Simulation summary

crystal  symmetry  system  functional  remark  substitution energy [eV]
La2Pd4As3Te  C222  substitutional Sn on the As site (5-fold site), site fraction 1/9  r2SCAN meta-GGA  -  0.29
Ti4Zr2C5  C2/m  substitutional Nb on the Zr site, site fraction 1/6  PET-OMAD-S (machine-learned potential)  -  0.71
TiSi3C4  Amm2  substitutional vanadium on the Ti site, site fraction 1/6  HSE06 hybrid DFT  -  0.65
kesterite Cu2ZnSnSe4  I-4  Al substituting for Cu (site 1 of 2), 1 in 8  AM05  doubtful: it includes the strain energy of another functional's geometry  -0.09
Sn3ZnO4  Amm2  substitutional Sb on the Zn site (site 1 of 2), site fraction 1/4  HSE06+D3(BJ)  doubtful: it includes the strain energy of another functional's geometry  0.44
rhombohedral beta-CuCNS  -  substitutional Se on the Cu site, site fraction 1/16  MACE-MPA-0 (machine-learned potential)  -  2.24
defect chalcopyrite zinc selenogallate  -  substitutional Cd on the Zn site, site fraction 1/5  HSE06 hybrid DFT  -  0.24
Mg2RhNiSb2  C2/c  substitutional Bi on the Sb site, site fraction 1/8  HSE06 hybrid DFT  -  0.62
ZrSiP2  P1  As substituting for P (next to 1 Si), 1 in 14  DFT (PBEsol)  -  0.46
BaInSnH  P3m1  substitutional Si on the In site, site fraction 1/9  r2SCAN+rVV10  doubtful  0.90
HfRh4Zn2Al  P4/mmm  Ag substituting for Rh, 1 in 16  BEEF-vdW  -  1.74
Sn3Ge13  Cm  Ga substituting for Sn (site 1 of 3), 1 in 6  HSE06 hybrid DFT  doubtful: it includes the strain energy of another functional's geometry  -0.09
SC16 GaAs  Pa-3  Sn substituting for Ga, 1 in 32  SevenNet-0 (machine-learned potential)  -  0.28
YFe4As2  P42/mnm  substitutional Si on the As site, site fraction 1/8  r2SCAN meta-GGA  -  0.24
TaWS2Se2  R3m  substitutional Cl on the Se site (next to 3 W), site fraction 1/8  TM  doubtful: it includes the strain energy of another functional's geometry  0.65
Zr2FeAl3  R-3m  substitutional Sc on the Zr site, site fraction 1/8  r2SCAN meta-GGA  -  0.10